* intermetallic TbRhZn (Pnma): DFT-r2SCAN average QTAIM atomic volume of Tb 16.8 Å³, average QTAIM atomic volume of Rh 23.4 Å³, average QTAIM atomic volume of Zn 15.7 Å³
* Li4(BH4)(NH2)3 (I213): r2SCAN shifted to the HSE06 gap energy at which direct absorption first reaches 10 per micrometre 6.76 eV, α at 589 nm (direct transitions only) 0.00 per μm, maximum theoretical PV efficiency for a 0.5-micrometer-thick absorber (direct absorption only) 0.0 %
* intermetallic Ag2Zn2Ga (C2/c): DFT-r2SCAN interband part of Im ε(ω) at a photon energy of 3 eV 13, interband part of Im ε(ω) at a photon energy of 5 eV 2.8
* intermetallic Sc3RuAl3Sn2 (P-62m): DFT-r2SCAN DOS at EF 0.28 per eV per atom
* (ClF2)(BF4) (P21/c): r2SCAN+rVV10 dE_g/dP -10.8 meV/GPa, calculated band gap volume deformation potential 0.17 eV, calculated logarithmic volume derivative of the minimum direct bandgap 0.02 eV, hydrostatic bulk modulus 15.9 GPa
* scandium tungsten telluride Sc6WTe2 (P-62m): DFT-r2SCAN L* 77, a* (CIELAB colour) 7, yellowness (b*) 6, CIELAB chroma 9
* intermetallic Pt3Bi2 (Ibam): DFT-r2SCAN ⟨q_Bader⟩(Pt) -0.52 e, ⟨q_Bader⟩(Bi) 0.78 e
* La2Pd3InSn4 (P-4m2): DFT-r2SCAN size of the In NMR quadrupolar coupling CQ 122 MHz, highest ν_NQR(In) 20.3 MHz